Calculations on Al6P3As2Sb (space group P-4m2, tetragonal) with PET-MAD-S 1.6 (machine-learned potential) yield a bulk modulus of 69 GPa.
With DFT-LDA, we obtain for VPd2Cu (space group P4/mmm) a bulk modulus of 218 GPa.
With PET-OMAD-S (machine-learned potential), we obtain for ScSbO4 (space group Cmmm, orthorhombic) a bulk modulus of 177 GPa.
With HSEsol, we obtain for AgBiW2O8 (space group P-1) a bulk modulus of 94 GPa.
With PET-MAD-S 1.6 (machine-learned potential), we obtain for Ga4PAs2Sb (space group Pmm2, orthorhombic) a bulk modulus of 62 GPa.
Calculations on BaTa2O6 (space group C2/m) with DFT (PBEsol) yield a bulk modulus of 93 GPa.
Calculations on Pb3S2Br2 (space group C2/m, monoclinic) with DFT (PBEsol) yield a bulk modulus of 17 GPa.
With HSE06 hybrid DFT, we obtain for BaHfAs2 (space group P6_3/mmc, hexagonal) a bulk modulus of 68 GPa.
Calculations on InGaAlP3 (space group Pmm2) with PET-OMat-S (machine-learned potential) yield a bulk modulus of 71 GPa.
Calculations on La4SeO3 (space group Pm-3m, cubic) with DFT (PBEsol) yield a bulk modulus of 109 GPa.
Calculations on PtLi2Cu4 (space group I4/mmm, tetragonal) with DFT (PBEsol) yield a bulk modulus of 107 GPa.
With PET-OMat-S (machine-learned potential), we obtain for Sc4BiSb3Te4 (space group I4mm, tetragonal) a bulk modulus of 51 GPa.
With PET-OMAD-S (machine-learned potential), we obtain for gallium antimonide a bulk modulus of 48 GPa. In experiments on it, the bulk modulus is 56.3 GPa (zincblende).
Calculations on Ti2MoPt (space group Fm-3m, cubic) with DFT (PBEsol) yield a bulk modulus of 213 GPa.
With rVV10, we obtain for Si3GeS4Se4 (space group P1) a bulk modulus of 18 GPa.
With DFT (PBEsol), we obtain for Y2NiZn (space group P4/mmm) a bulk modulus of 79 GPa.
Calculations on IrPtSn4 (space group P4/mmm, tetragonal) with PET-OMat-S (machine-learned potential) yield a bulk modulus of 95 GPa.
Calculations on cesium bromide (space group P6_3/mmc, hexagonal) (started as wurtzite) with DFT (PBEsol) yield a bulk modulus of 10 GPa. In the lab, CsBr (CsCl structure, Pm-3m) shows a bulk modulus of 15.9 GPa (298 K, adiabatic).
Calculations on HgZnSTe (space group I2_12_12_1, orthorhombic) with DFT (PBEsol) yield a bulk modulus of 55 GPa.
With DFT (PBEsol), we obtain for SrCaNCl (space group P-6m2, hexagonal) a bulk modulus of 58 GPa.
Calculations on Hg3S2Se (space group Cmc2_1, orthorhombic) with PET-OMat-S+D3(BJ) (machine-learned potential) yield a bulk modulus of 52 GPa.
With DFT (PBEsol), we obtain for Ba2InAl3 (space group Cm) a bulk modulus of 39 GPa.
With DFT (PBEsol), we obtain for Ca2AuSi (space group Fm-3m, cubic) a bulk modulus of 56 GPa.
With DFT-LDA, we obtain for LaBiAl2O6 (space group R3) a bulk modulus of 180 GPa.